## clean MgO(100), recoil ejection of O from the surface, kick 25° from the outward normal at a random open azimuth to the O atom, which has 5 O-Mg bonds to the surface and is outermost, 1.41 nm² cell at 0 K, one trajectory after a recoil of 13.17 eV
r2SCAN molecular dynamics results
gain in potential energy (at 5.06 fs): 1.14 eV
gain in potential energy (at 9.69 fs): 2.92 eV
gain in potential energy (at 14.81 fs): 4.75 eV
gain in potential energy (at 20.61 fs): 6.21 eV
gain in potential energy (at 27.19 fs): 7.41 eV
gain in potential energy (at 35.82 fs): 8.60 eV

## isolated N⁰–Ni⁰ atom pair, classical trajectories on the repulsive branch of the lowest potential curve found, at the stated c.m. energy
scalar-relativistic r2SCAN results
remark: not checked against measurements
momentum-transfer cross section (at 100 eV): 1.89 Å²
momentum-transfer cross section (at 300 eV): 1.11 Å²
momentum-transfer cross section (at 1000 eV): 0.557 Å²
momentum-transfer cross section (at 3000 eV): 0.237 Å²

## polar orthorhombic (Pca21) HfO2 with Ba on 3.12% of the cation sites and compensating vacancies on 1.56% of the O sites, clamped to the polar phase's (111) plane at 0% biaxial strain, in its own lowest orientation, one quasi-random Hf31BaO63 cell
r2SCAN+rVV10 results
effective coordination number of Ba: 6.9
mean bond length of Ba: 2.589 Å
effective coordination number of Hf: 6.7
mean bond length of Hf: 2.128 Å
effective coordination number of O: 3.3
mean bond length of O: 2.128 Å

## the aqueous oxidation of the Ge-Ge bond of GeH3-GeH3 (a cluster model of germanium) by HO2⁻, 3 further explicit waters, etchant at 1 mol/L, one-step oxidation
r2SCAN-D4/SMD//B3LYP-D4 results
remark: this method missed its lab check; ωB97M-V's barriers for Ge and SiGe are far above those from measured etch rates
Gibbs energy barrier at 25 °C (largest rise from the reactants or any minimum reached first): 80.9 kJ/mol
log10 of the Eyring rate per bond in s⁻¹ (25 °C, 1 mol/L of etchant): -1.4

## H* + SiF* → Si* + HF* on Rh(111)
rev-vdW-DF2 results
remark: this method missed its lab check
activation barrier from the separately adsorbed reactants: 2.29 eV

## the aqueous cleavage of the Si-C bond of Si(NH2)3-CH2SiH3 (a cluster model of SiCN) by F⁻, 3 further explicit waters, etchant at 1 mol/L, associative path
DLPNO-CCSD(T)/CBS//B3LYP-D4 plus ωB97M-V/SMD solvation results
remark: this method missed its lab check; the change with temperature is unreliable
log10 of the Eyring rate per bond in s⁻¹ (80 °C, 1 mol/L of etchant): -10.8

## Al (Fm-3m), Cd on Al's site
LAK + defect scattering theory results
residual resistivity in the dilute limit: 0.608 μΩ cm per at.%

## amorphous InGaZnO4 (cooled at 270 K/ps), 96 O atoms, defect-free, quenched sample 4
r²SCAN results
remark: not checked against measurements; a learned potential made the glass
standard deviation over atoms of the initial-state O 1s shift: 0.34 eV
lowest initial-state O 1s binding-energy shift (relative to their mean): -0.91 eV
highest initial-state O 1s binding-energy shift (relative to their mean): 0.72 eV